Q: What does HSE06 on r²SCAN geometries give for an O atom (bonded to 2 Ga and 1 Zn; 2.33 Å from the defect) at an O vacancy holding one H (charge +1; as H on metal; the missing O was bonded to 2 Ga and 1 Zn; nearest metals Ga at 1.8 Å, Ga at 2.0 Å, Zn at 2.7 Å, Zn at 2.9 Å and Zn at 3.2 Å) in a-InGaZnO₄ (cooling rate 3 K/ps) (remark: such values missed their lab check; a learned potential made the glass; the sign means little, as η is near 1)?
A: The ¹⁷O quadrupolar coupling constant C_Q is 5.66 MHz.

Task: estimate the LAK on r²SCAN geometries result for an O atom (bonded to 1 In and 2 Ga; 2.60 Å from the defect) at an O vacancy holding one H (charge -1; as H on metal; the missing O was bonded to 1 In, 1 Ga and 1 Zn; nearest metals In at 2.2 Å, In at 2.6 Å, Ga at 3.3 Å, Zn at 3.6 Å and Ga at 3.8 Å) in amorphous multicomponent oxide with In, Ga and Zn cations in a mole ratio of 2:1:1 (remark: such values missed their lab check; a learned potential made the glass; it may ionize in a larger cell; metals trap two of the electrons, and in HSE06 such forms are almost never as stable as charge +1; includes a lasting rearrangement of the glass).
Answer: ¹⁷O quadrupolar coupling constant C_Q 4.31 MHz